Compound, Case, Functional, Remark, Energy of a hydroxyl with two nearby trapped electrons relative to the hydride in charge state -1 [eV]
H interstitial in an amorphous In-Si mixed oxide (In:Si = 5:1 by moles of metal), mean over sites, DFT-r2SCAN, "a learned potential made the glass; not checked against measurements; some of its traps are shallow in r2SCAN, and may ionise in a larger cell", -0.66